At the DFT-r2SCAN level, rhombohedral BaTiO3 in R3m shows an optical permittivity ε_opt of 5.23, a lowest optical phonon frequency ω_opt(Γ) of 170 cm-1 and a top of the phonon spectrum at Γ with the LO–TO correction applied of 710 cm-1. In experiments on BaTiO3 (P4mm), the electronic permittivity is 5.4.